Ga2AlPSb2 [P3m1], uniaxial strain ε = +1.5% along [1-100]; HSE; electronic density of states near the Fermi level (within about 0.2 eV) 0.015 states/eV per atom
D022 VAl3 [I4/mmm], ε_biax = +0.5% in the (110) plane; WC; electronic density of states near the Fermi level (within about 0.2 eV) 0.252 states/eV per atom; mean carrier speed at the Fermi energy 1.996 10⁵ m/s
CuGe2P3 [Imm2]; GGA-PBEsol; electronic density of states near the Fermi level (within about 0.2 eV) 0.083 states/eV per atom; Voigt–Reuss–Hill shear modulus 51.75 GPa; Young's modulus E in the Hill approximation 129.9 GPa; Poisson's ratio ν_H in the Hill approximation 0.256; v_L (polycrystal) 5.986 km/s; polycrystalline transverse sound velocity 3.431 km/s
Hf2TiAlC4 [Pmmm]; vdW-DF-C09; electronic density of states near the Fermi level (within about 0.2 eV) 0.326 states/eV per atom